Calculated properties

We ran WC on ErTiSi in P4/nmm, tetragonal (+2.4% equibiaxial strain in (110)) and found that its magnetization M is 0.9 μB per atom.
We ran HSE06 on YBiO<sub>2</sub>Se in Cmcm, orthorhombic (-1.2% equibiaxial strain in (100)) and found that its calculated energy band gap is 2.3 eV.